Simulation summary

When Br trapped at a vacancy of Al in Ni3Al in Pm-3m (Br next to 12 Ni) is calculated with r2SCAN meta-GGA (remark: run without spin, though r2SCAN would give the crystal moments), the shortest Br-Ni distance is 2.55 Å and the distance of Br from the nearest ideal Al site (a vacated one) is 0.00 Å.
We ran PBEsol on HSE06 geometries on a F dopant on an O site adjacent to a Hf dopant on an Al site (F$_\text{O}$–Hf$_\text{Al}$) in α-Al$_{2}$O$_{3}$ (charge -1, spin 1/2, about C1 symmetry, nucleus: F with 1 Al at 1.76 Å and 1 Hf at 2.11 Å, part of the defect, 2.11 Å from the atom with the most spin) (remark: in a test radical the isotropic part was over 25% off the all-electron value) and found that its isotropic ¹⁹F hyperfine coupling a is 35.0 MHz and its axial ¹⁹F hyperfine coupling b (A∥ = a + 2b) is 68.2 MHz.
When a C atom (bonded to 3 H and S) of intact adsorbed MeSH on OH-terminated anatase TiO$_{2}$(001) (4.7 terminal OH nm⁻²) (surface coverage 0.78 nm⁻²) is calculated with r²SCAN+rVV10 (remark: the real surface's full reconstruction is left out), the bond length C-H is 1.09 Å, the bond length C-S is 1.81 Å and the height above the adsorbate-free surface's top heavy atom is 1.6 Å.
When a lone Mn ad-atom on Al(110) is calculated with r²SCAN+rVV10, the distance to the nearest Al atom (at the easiest hop's saddle) is 2.50 Å, the height above the clean surface's outermost atom (at the easiest hop's saddle) is 1.13 Å, the Bader charge (at the easiest hop's saddle) is -0.33 e and the magnitude of its Hirshfeld spin moment (at the easiest hop's saddle) is 4.30 μB.
When a Sr dopant on a Sc site (Sr$_\text{Sc}$) in Al$_{7}$N$_{8}$Sc in Cm, #8 (ordered alloy) is calculated with r²SCAN with HSE06 band edges + a polaron self-interaction correction (remark: the host's gap may be too narrow; this method missed its lab check), the transition level above valence band (0/-1) is 1.98 eV and the transition level below conduction band (0/-1) is 3.37 eV.
We ran harmonic transition-state theory on r²SCAN+rVV10//rev-vdW-DF2 on decomposition of surface-bound Ru(cyclo-C(CHCH$_{3}$)CHCHCHCH) to adsorbed Ru and adsorbed cyclo-C(CHCH$_{3}$)CHCHCHCH on ruthenium (10-11) (remark: the same calculation in rev-vdW-DF2 missed its lab check on barriers; an adsorbate's ring lies on the surface, and has nearly left its metal) and found that its log10 of the forward rate constant in s⁻¹ (200 °C) is 10.3, its log10 of the forward rate constant in s⁻¹ (300 °C) is 10.7 and its log10 of the forward rate constant in s⁻¹ (400 °C) is 11.1.
When the reaction B(C2H5)3(g) + H* → B(C2H5)2* + C2H6(g) (exchange with a surface group; the molecule's C atom bonds to the surface group's H atom, and the rest of the molecule stays on the surface) at a surface Al atom on H-covered AlN(0001) (3/4-monolayer H on the top-layer atoms, 1.00 nm² in-plane cell) is calculated with transition-state theory on HSE06-D3(BJ)//r²SCAN+rVV10 (remark: not checked against measurements), the log10 of the rate constant of crossing the barrier in s⁻¹ (from the adsorbed state, 1100 °C) is 7.8, the log10 of the rate constant of crossing the barrier in s⁻¹ (from the adsorbed state, 1350 °C) is 8.5 and the log10 of the rate constant of crossing the barrier in s⁻¹ (from the adsorbed state, 1600 °C) is 9.1.
We ran r2SCAN meta-GGA on a freestanding [111]-oriented nanowire, 0.42 nm in diameter, of AlMo$_{3}$ in Pm-3n, #223 (longitudinal transport at 300 K, one 8-atom Al$_{2}$Mo$_{6}$ unit per period) (remark: not checked against measurements; partly reconstructed from the ideal cut; magnetic here, unlike the bulk, perhaps spuriously; another spin state competes; gapped, so only thermal carriers conduct and the value is very unsure) and found that its ballistic conductance is 0.0803 G₀, its ballistic conductance per cross-sectional area is 0.0440 ×10¹⁵ S/m², its ratio to the bulk's ballistic conductance per area is 0.0859 and its ratio to the bulk's conductivity (at the same constant relaxation time) is 0.0407.
We ran HSE06 ΔSCF on r²SCAN+rVV10 geometries on a C atom (in C5CrO5; bonded to O and Cr; one of 5 alike) of the adsorbed product of the step Cr(CO)6 → Cr(CO)5* + CO on (0001) face of beta-Si$_{3}$N$_{4}$ bearing 6.0 NH$_{2}$ and 6.0 NH species per square nanometre (surface coverage 0.67 nm⁻²) (remark: its lab check passed, but had no case like this; the product may have lower forms; less sure, as electrons probably drifted into a level that the hole pulls down) and found that its core-level C 1s binding energy (from the vacuum level of the adsorbate-free surface, calibrated to one measured line) is 291.25 eV.
We ran PBEsol on r²SCAN geometries on Pd substituting for W in amorphous Ru$_{46}$W$_{28}$N$_{26}$ (averaged over sites) (remark: not checked against measurements; a learned potential made the glass; only 2 sites gave a value) and found that its substitution energy (against bulk Pd and bulk W) is 1.40 eV.
When a Ca dopant on a Ga site adjacent to a Li dopant on a Ga site (Ca$_\text{Ga}$–Li$_\text{Ga}$) in wurtzite GaN (q = -2, S = 1/2, approximate Cs symmetry) is calculated with DD-PBE0 on HSE06 geometries, the net spin on all the Ca atoms is 0.04 electrons, the net spin on all the Ga atoms is -0.01 electrons, the net spin on all the Li atoms is 0.00 electrons and the net spin on all the N atoms is 0.96 electrons.
We ran r2SCAN meta-GGA on a Ga atom (bonded to 4 O; to 5 O without the defect; 2.30 Å from the defect) at an O vacancy with one H 2.3 Å away (charge -1; as H on metal; the missing O was bonded to 1 In and 3 Ga; the metals nearest to the vacant site are Ga at 1.6 Å, Ga at 1.7 Å, Ga at 2.3 Å, In at 2.7 Å and Ga at 3.3 Å) in amorphous In-Ga oxide (In:Ga = 1:2) (remark: such values missed their lab check; a learned potential made the glass; metals trap two of the electrons, and in HSE06 such forms are almost never as stable as charge +1) and found that its quadrupole coupling C_Q of ⁷¹Ga is 30.9 MHz and its field-gradient asymmetry η is 0.57.
We ran ωB97X-D3(BJ) on the product complex of the vapor-phase ligand redistribution CoCl$_{2}$ + AlI$_{3}$ → CoClI + AlClI$_{2}$ (quartet state) and found that its Al-Cl distance (bond that the reaction forms) is 2.19 Å and its Al-Cl Mayer bond order (bond that the reaction forms) is 0.84.
When interstitial H in amorphous In-Ga-Sn-Zn oxide (In:Ga:Sn:Zn = 2:1:1:2) (mean over O sites bonded to 2 In + 1 Sn + 1 Zn) is calculated with r2SCAN meta-GGA (remark: a learned potential made the glass; not checked against measurements), the energy relative to the average O site (charge +1) is -0.06 eV.
We ran HSE06 hybrid DFT on C_O + F near the interface of amorphous HfO$_{2}$ on amorphous InGaZnO$_{4}$ (0.9 Å into the a-InGaZnO$_{4}$ from interface 1) (remark: one site in one model; a metastable level; the glass itself may hold the carrier; includes a wider rearrangement of the stack; this method missed its lab check) and found that its transition level above valence band of amorphous InGaZnO4 (+2/+1) is 2.52 eV.
When oxygen interstitial (O_i) in amorphous In-Zn oxide with In:Zn = 1:5 (averaged over sites) is calculated with HSE06 (relaxed in HSE06) + transition-state theory with r²SCAN prefactors (remark: a learned potential made the glass; not checked against measurements; it may sooner change its charge at most sites; a lower hop is often missed), the log10 of the lowest-barrier hop's rate per second (charge 0, the O-O bond passes to another pair of O, at 100 °C) is -5.3, the log10 of the lowest-barrier hop's rate per second (charge 0, the O-O bond passes to another pair of O, at 250 °C) is 0.0 and the log10 of the lowest-barrier hop's rate per second (charge 0, the O-O bond passes to another pair of O, at 400 °C) is 2.9.
We ran r2SCAN meta-GGA on a Sn dopant on a Ga site adjacent to a Ga monovacancy (Sn$_\text{Ga}$–V$_\text{Ga}$) in GaInO$_{4}$Zn in P2/m, #10 (cation-ordered structure, total magnetic moment 1 μB for q = +1 and 2 μB for q = 0, metastable configuration at q = +1) (remark: may be a broken-symmetry spin state; one charge is never the lowest (negative U); the spin is unsure; one charge would lose its carrier to a band; such energies were too low in their lab check) and found that its vertical emission energy if radiative (electron capture at charge +1) is 1.53 eV and its vertical photoionization energy (hole release from charge +1) is 0.26 eV.
When one Xe atom in amorphous SiO2 of ordinary density, built by bond switching (at one cell's lowest site, centred 3.22 Å from the nearest atom of the undisturbed glass, closest contact Xe to O 3.30 Å, at rest) is calculated with r²SCAN+rVV10 (remark: the glass is a bond-switching model), the harmonic wavenumber of the guest with the glass held still (highest mode) is 80 cm-1, the harmonic wavenumber of the guest with the glass held still (2nd highest mode) is 40 cm-1 and the harmonic wavenumber of the guest with the glass held still (3rd highest mode) is 40 cm-1.
We ran r²SCAN+rVV10 on B1-phase AlN with Be occupying 16.7% and Ge occupying 16.7% of cation sites (fully relaxed, single Al$_{32}$Be$_{8}$Ge$_{8}$N$_{48}$ SQS) (remark: this method missed its lab check) and found that its energy relative to the wurtzite phase is 494.2 meV per formula unit.
We ran ωB97M-V//ωB97X-D3(BJ) on the gas-phase reaction Ti(CH$_{3}$O)$_{2}$Cl$_{2}$ + CH$_{3}$OH → Ti(CH$_{3}$O)$_{3}$Cl + HCl (remark: this method missed its lab check on transition metals' reaction enthalpies) and found that its reaction enthalpy at 298 K is 12.9 kJ/mol, its Gibbs energy of reaction at 100 °C and 1 bar is 21.6 kJ/mol, its Gibbs energy of reaction at 200 °C and 1 bar is 24.3 kJ/mol, its Gibbs energy of reaction at 300 °C and 1 bar is 27.1 kJ/mol and its Gibbs energy of reaction at 400 °C and 1 bar is 29.8 kJ/mol.
We ran r2SCAN meta-GGA on polar orthorhombic (Pca21) ZrO$_{2}$ with Ge on 6.25% of the cation sites and Ti on 6.25% of the cation sites (zero stress, single Zr$_{28}$Ge$_{2}$Ti$_{2}$O$_{64}$ SQS, single domain, axis 1 ∥ long axis, axis 3 ∥ P (fluorite reference)) (remark: not checked against measurements; the polar phase is strongly distorted) and found that its elastic constant C11 is 235 GPa, its elastic constant C22 is 377 GPa, its elastic constant C33 is 366 GPa, its elastic constant C23 is 139 GPa, its elastic constant C13 is 66 GPa and its elastic constant C12 is 114 GPa.
When an O atom (bonded to 2 Ga and 1 Zn; 3.02 Å from the defect) at an O vacancy (charge +2; the missing O was bonded to 3 Ga; nearest metals Ga at 1.5 Å, Ga at 2.0 Å, Ga at 2.8 Å, Ga at 3.0 Å and Ga at 3.4 Å) in a-Ga-Zn-O (cation ratio Ga:Zn = 5:1) is calculated with LAK on r²SCAN geometries (remark: such values missed their lab check; a learned potential made the glass), the quadrupole coupling C_Q of ¹⁷O is 4.69 MHz.
When a N dopant on an O site adjacent to a H interstitial defect (N$_\text{O}$–H$_\text{i}$) in bixbyite In$_{2}$O$_{3}$ (total magnetic moment 1 μB for q = +1 and 0 μB for q = 0, metastable configuration at q = +1) is calculated with HISS (remark: one charge is never the lowest (negative U); such values missed their lab check), the relaxation energy (charge +1, from the geometry of charge 0) is 0.96 eV, the Huang Rhys factor (charge +1, from the geometry of charge 0) is 29, the effective phonon energy (charge +1, along the +1/0 configuration coordinate) is 29 meV, the relaxation energy (charge 0, from the geometry of charge +1) is 1.20 eV, the Huang Rhys factor (charge 0, from the geometry of charge +1) is 32 and the effective phonon energy (charge 0, along the +1/0 configuration coordinate) is 34 meV.
When a hexagonal wurtzite Ga$_{0.67}$Sc$_{0.33}$N(0001) slab between the Ir-terminated (001) surfaces of two IrAl electrodes shorted together (8 cation planes thick, ordered alloy with zigzag chains of the rarer cation, CsCl-type IrAl strained to fit the film, abrupt single-domain model, at the interface that the polarization points away from) is calculated with r²SCAN+rVV10 (remark: not checked against measurements), the distance from the film's outermost cations to the electrode's first plane is 2.53 Å, the buckling of the electrode's first plane is 0.17 Å, the Bader charge of the nearer half of the electrode is 1.78 e/nm², the mean Bader charge of the film's outermost N is -1.47 e and the greatest height of the film's N beyond its outermost cations is 0.81 Å.
When Al(CH$_{3}$)$_{2}$Cl on the Al-terminated (110) surface of Al$_{3}$Ti precovered with 8.6 Br/nm² (slab area 1.4 × 10⁻¹⁴ cm² per cell) is calculated with optB88-vdW//rev-vdW-DF2 (remark: the same calculation in rev-vdW-DF2 missed its lab check on clean surfaces; the surface itself rearranges; the layer rearranges into a lower form than its reference; may include a further rebuilding of the surface), the adsorption energy (negative if bound) is -0.40 eV.
We ran HISS on indium on the hafnium site near the interface of a-HfO$_{2}$ on a-In$_{3}$GaZn$_{2}$O$_{8}$ (d = 2.1 Å from interface 1 into a-HfO$_{2}$, local coordination 8 × O) (remark: one site in one model; involves a charge at which the stack's own anions bond to each other; the same calculation in HSE06 missed its lab check) and found that its effective correlation energy U (charge 0) is -0.43 eV.
When AlN in the flat-layer P6_3/mmc-type hexagonal structure (planarity imposed), with Ca on 8.33% and Zr on 8.33% of cation sites (on a wurtzite-phase (0001) template at -1% epitaxial strain, single quasirandom Al$_{40}$Ca$_{4}$Zr$_{4}$N$_{48}$ supercell) is calculated with r2SCAN meta-GGA (remark: not checked against measurements), the lattice constant a is 3.179 Å and the lattice constant c is 4.660 Å.
We ran TASK on r²SCAN+rVV10 geometries on 2H-MoTe2 (P63/mmc) with Hf on 4.17% of the Mo sites (5.4×10²⁰ cm⁻³) (bulk layered crystal, periodic array of neutral dopants, at the undoped r2SCAN+rVV10 lattice, site symmetry mm2, no spin-orbit coupling) (remark: not checked against measurements; another form is close in energy, and other methods may prefer it; other states lie between the host-like edges) and found that its computed change in the band gap on doping (between the host-like band edges) is -0.063 eV.
When a shorted capacitor of polar (Pca21) Hf0.5Zr0.5O2 (001) between N-ended TiN(111) electrodes (8 cation planes thick, ordered alloy, rock-salt TiN strained to fit the film, abrupt single-domain model, polarization counted from cubic fluorite, with 1 O removed for each outermost cation at its top interface, polarized toward the top interface) is calculated with RPBE on r²SCAN+rVV10 geometries (remark: not checked against measurements; an electrode reconstructed; an electrode reconstructed in the reference capacitor; includes any change in the interface's reconstruction), the energy change from the stoichiometric interface (relative to O2 at 0 K, uncorrected) is 2.05 eV per O removed.
When a Zn atom (bonded to 4 O; to 5 O without the defect; 3.29 Å from the defect) at an O vacancy holding two H (charge 0; as two H on metals; the missing O was bonded to 1 In and 3 Zn; nearest metals Zn at 1.9 Å, Zn at 2.0 Å, In at 2.1 Å, Zn at 2.7 Å and Zn at 2.9 Å) in amorphous In-Zn oxide (In:Zn = 1:2) is calculated with r2SCAN meta-GGA (remark: such values missed their lab check; a learned potential made the glass), the quadrupole coupling C_Q of ⁶⁷Zn is 19.8 MHz and the field-gradient asymmetry η is 0.41.
We ran PBE0-D3(BJ)/SMD//B3LYP-D4 on WO$_{2}$(OH)–OWO$_{2}$OH + H2O (aqueous W–O cleavage, WO$_{3}$ cluster model) (1 extra explicit H2O, pure water, hydrolysis) (remark: this method missed its lab check; the metal has fewer neighbors than in many solids, so may react far more easily than its film; the metal may hold too few waters; ωB97M-V's barriers on metals are below measured ones; forms with a further bridge, which can be much lower, were left out) and found that its Gibbs energy barrier at 25 °C (largest rise from the reactants or any minimum reached first) is 32.2 kJ/mol and its log10 of the Eyring rate per bond in s⁻¹ (25 °C, in pure water) is 7.2.
When an Al dopant on a Hf site adjacent to an O monovacancy (Al$_\text{Hf}$–V$_\text{O}$) in HfO$_{2}$ in Pca2$_{1}$, #29 (charge 0, spin 1/2, on the O site with 4 Hf at a mean 2.18 Å, about C1 symmetry, nucleus: Al with 6 O at 1.91 to 2.12 Å, part of the defect, 3.77 Å from the atom with the most spin) is calculated with HSE06 hybrid DFT (remark: the electron may be partly the host's own; the isotropic part lacks core polarization), the principal ²⁷Al hyperfine value (smallest in size) is 0.02 MHz, the principal ²⁷Al hyperfine value (middle in size) is -1.10 MHz and the principal ²⁷Al hyperfine value (largest in size) is -1.20 MHz.